According to HSE, a Si dangling-bond center (•Si≡N3) with its Si replaced by As near the interface between SiO₂ and the underlying Si₃N₄ (at a depth of 6.8 Å in amorphous Si₃N₄ from interface 1) (remark: one site in one model; a metastable level; this method missed its lab check) has an ε(0/-1) − E_VBM, a-Si₃N₄ of 3.17 eV and an ε(-1/-2) − E_VBM, a-Si₃N₄ of 3.12 eV.